Computed values

anti-ThCr2Si2-type BiEr2O2, 2.5 GPa by r²SCAN+SOC -> net magnetic moment 1.13 μB/atom
AgCdF3 [Pm-3m, No. 221] by hybrid DFT (HSE06) (remark: doubtful: it includes the strain energy of another functional's geometry) -> formation energy -1.69 eV/atom
LaYRe2CSi2 [Cm] by PET-OMat-S (machine-learned potential) (remark: without LO-TO splitting) -> highest zone-center phonon frequency 816 cm-1
copper(II) molybdate-III, -2% (001) biaxial strain by MACE-MPA-0 (machine-learned potential) -> energy relative to the unstrained cell 4.466 meV/atom, mean in-plane stress, positive in tension -3.087 GPa
Br6CsI [P-1, No. 2], initialized in the P1 phase by DFT (r2SCAN) -> density 3.815 g/cm³, mean distance to the nearest neighbour 2.748 Å, lattice constant a 5.546 Å, lattice constant b 7.182 Å, lattice constant c 8.772 Å, shortest distance from Cs to another atom 3.719 Å
AlCo2Mo2 [Immm, No. 71] by SevenNet-0 (machine-learned potential) -> volume 13.7 Å³/atom
Ag2MgSiS2Se2 [C2] by SCAN0 -> calculated band gap 3.10 eV
orthorhombic silicon diselenide, -3% (001) biaxial strain by MACE-MPA-0+D3(BJ) (machine-learned potential) -> lowest optical phonon at the zone centre (negative if imaginary) 51.69 cm⁻¹
potassium dititanate [C2/m, No. 12] by TPSS -> formation energy -2.67 eV/atom
AgCrZr2 [P4/mmm, No. 123] by rSCAN -> density of states within about 0.2 eV of the Fermi level 0.956 states/eV per atom, mean Fermi velocity 3.153 10⁵ m/s
ThTlCuSe3 [Cmcm] by DFT (r2SCAN) -> calculated smallest direct gap 2.097 eV
Mn2Sn [P-62m, No. 189], NM calculation by MGGAC -> density of states within about 0.2 eV of the Fermi level 1.358 states/eV per atom